Simulation summary

According to SCAN, the V_Fe[0] defect (12-fold site) in ZrFe6P4 (space group P-6m2, hexagonal) (33-atom simulation cell) has a density of states within about 0.4 eV of the Fermi level of 0.615 states/eV per atom.

According to HSE06, Se substituting for Te in Zr6RuTe2 (space group P31m) (1 in 6) has a substitution energy of -0.40 eV.

At the r2SCAN level, V3Ru2Ga2 (space group R-3m) shows a formation energy of -0.43 eV/atom.

According to r2SCAN+D3(BJ), the V_In[0] defect (site 3 of 3) in Sc5In3N8 (space group Pmmm, orthorhombic) (32-atom host supercell, chemical potentials taken from the elemental phases) has a formation energy of 5.23 eV.

According to PBEsol, the (100) surface of Th2Pd2In (space group P4/mbm) (15.6 Å film) has a surface energy of 1.65 J/m2.

At the r2SCAN level, Sc2Ni5Cu5 (space group Pmmm, orthorhombic) shows a density of states within about 0.4 eV of the Fermi level of 0.690 states/eV per atom.

At the HSE06 level, TiTaMo2 (space group P4/mmm) shows a density of states within about 0.4 eV of the Fermi level of 1.044 states/eV per atom.

At the HSE06 level, a perovskite SrSnO3(001) slab (space group Pnma, orthorhombic) (film thickness 8.6 Å) shows a mean distance to the nearest neighbour of 2.101 Å, a distance between the film's outermost nuclei of 7.712 Å and a shortest distance between two atoms of 1.935 Å.